DFT results

Calculations on a surface N atom (bonded to 3 Ga, and to Al of the adsorbate; level with the adsorbate-free surface's top heavy atom) beside intact adsorbed AlMe2Cl on clean GaN(10-10) surface (adsorption density 1.01 nm⁻²) with r2SCAN+rVV10 (remark: at best metastable, as a reacted form is lower) yield an internuclear distance of the nitrogen-gallium bond of 1.92 angstrom and a substrate–adsorbate bond distance d(N–Al) of 1.91 angstrom.